Computed values

PBEsol gives In3Al3As4P2 in Cm a calculated Eg^dir of 0.867 eV.
HSE06+D3 gives CO2-III a calculated Eg^dir of 8.758 eV and an orientationally averaged effective hole mass (harmonic average) of 3.024 m0.